Simulation summary

BaCaHgF₆ in Imm2 by SevenNet-l3i5 (machine-learned potential) → volume 16.4 Å³/atom
Zr₃PdPt₂Zn₃In₃ in Imm2 by r²SCAN+D3(BJ)-ATM (remark: doubtful: it includes the strain energy of another functional's geometry) → formation energy -0.60 eV/atom